Simulation summary

rev-vdW-DF2 run on dissociation of adsorbed CHNC(CH3)NC into adsorbed CNC(CH3)NC and H on Co(0001) (remark: not checked against measurements) finished: energy of reaction with all species adsorbed separately = -0.55 eV
r²SCAN on r²SCAN+rVV10 geometries run on amorphous SiO2 with 2.1 OSiMe3 and 2.1 OH per nm², surface C atom (bonded to 3 H and Si; 0.3 Å below the surface's top heavy atom; one of 9 alike) (remark: one small patch, and a learned potential made the glass; the surface is metastable, as it has a lower form) finished: initial-state Bader charge of C (no core hole) = -0.73 e, atoms-in-molecules (AIM) charge on C with the core vacancy present and its charge counted = -1.40 e, peak-to-peak variation of the initial-state carbon 1s shift among like atoms = 0.21 eV
DFT (r2SCAN) run on single CuInP2S6-type layer of CuInP2S6, at +4% biaxial strain, in a form with the mobile ion in the middle plane, moved towards the phosphorus, on the polar form's lattice (remark: not checked against measurements) finished: total energy referenced to the polar configuration = 335.88 meV per 10-atom cell
optB88-vdW//rev-vdW-DF2 run on cyclo[C(CHC)CCHCHCH]* + * → cyclo[C(CHC)CCCHCH]* + H* over Ru(0001) (remark: not checked against measurements) finished: energy of reaction with all species adsorbed separately = 0.09 eV
TASK run on an O vacancy with 2 N in place of 2 O beside it near the interface of amorphous Al2O3 on bixbyite In2O3(001), 0.0 Å into the bixbyite In2O3 from interface 1 (remark: one site in one model; a metastable level in HSE06; the defect moves or rebonds away from this site; includes a wider rearrangement of the stack; the same calculation in HSE06 missed its lab check) finished: position of the +2/+1 defect level above the bixbyite In2O3 valence band maximum = 2.25 eV, position of the +1/0 defect level above the bixbyite In2O3 valence band maximum = 0.96 eV
rev-vdW-DF2//r²SCAN+rVV10 run on beta-Si3N4 (0001) with 6.0 OH and 6.0 NH groups per nm², reaction N-H* + RuO4 → N-RuO3(OH)*, 1.50 nm² supercell (remark: r2SCAN+rVV10 missed its lab check on barriers; a lower path may exist; the slab has a lower form) finished: activation energy from the adsorbed state = 2.25 eV, ΔE‡ relative to the separated reactants = 1.93 eV
r²SCAN+rVV10 run on polar orthorhombic (Pca21) ZrO2 with Y on 12.5% of the cation sites and Ta on 12.5% of the cation sites, stress-free, one quasi-random Zr24Y4Ta4O64 cell, single domain, axis 1 the long one and 3 along the polarization as counted from fluorite finished: clamped-ion piezoelectric coefficient e33 = 0.64 C/m2, piezoelectric tensor component e33, internal-displacement contribution = -2.53 C/m2, clamped-ion C33 = 422 GPa
transition-state theory on optB88-vdW//r²SCAN+rVV10 run on amorphous WO3 with 4.1 × 10¹⁴ OH/cm² (model of W native oxide), reaction OH* + EtOH → OEt* + H2O (EtOH = ethanol), 1.46 nm² surface unit cell, gas-phase pressure of 10 Pa (remark: r2SCAN+rVV10 missed its lab check on sticking probabilities; one patch of a glass that a learned potential made) finished: log₁₀ of the net reaction rate per surface site (s⁻¹) at 150 °C, side reactions ignored = -5.3, log₁₀ of the net reaction rate per surface site (s⁻¹) at 250 °C, side reactions ignored = -4.4, log₁₀ of the net reaction rate per surface site (s⁻¹) at 350 °C, side reactions ignored = -3.8, log₁₀ of the net reaction rate per surface site (s⁻¹) at 450 °C, side reactions ignored = -3.3